α-quartz SiO2, F-for-O substitution next to an As-for-Si substitution, charge +1, spin 1/2, about C1 symmetry, nucleus: As with 3 O at 1.69 to 1.72 Å, part of the defect and with the most spin
functional: r²SCAN on HSE06 geometries
remark: this charge is never the stable one
⁷⁵As NQCC: -42.1 MHz
N↑ − N↓ in the atom's Voronoi cell: 0.385 electrons

zincblende GaAs, N interstitial, charge 0, spin 1/2, about C2v symmetry, nucleus: As with 1 N at 1.78 Å and 2 Ga at 2.41 Å, with the most spin
functional: DFT-HSE06
⁷⁵As NQCC: -98.4 MHz
asymmetry of the EFG tensor: 0.30
N↑ − N↓ in the atom's Voronoi cell: 0.661 electrons
l = 0 projected spin population in the atom's PAW sphere: 0.011 electrons
net p-electron spin within the atom's projector augmented-wave sphere: 0.328 electrons
d-orbital spin population in the atom's PAW sphere: 0.001 electrons

4H-SiC, C vacancy next to an As-for-Si substitution, 4H polytype, charge +2, spin 1/2, on the hexagonal site of C and the hexagonal site of Si, about C3v symmetry, nucleus: As with 3 C at 1.95 Å, part of the defect and with the most spin
functional: PBEsol on HSE06 geometries
⁷⁵As NQCC: -70.3 MHz
N↑ − N↓ in the atom's Voronoi cell: 0.202 electrons

wurtzite AlN (P63mc), As on N's site, charge +1, spin 1/2, about C3v symmetry, nucleus: As with 4 Al at 2.27 to 2.47 Å, part of the defect and with the most spin
functional: DFT-HSE06
⁷⁵As NQCC: 311 MHz
asymmetry of the EFG tensor: 0.00
N↑ − N↓ in the atom's Voronoi cell: 0.499 electrons
l = 0 projected spin population in the atom's PAW sphere: 0.005 electrons
net p-electron spin within the atom's projector augmented-wave sphere: 0.300 electrons
d-orbital spin population in the atom's PAW sphere: 0.001 electrons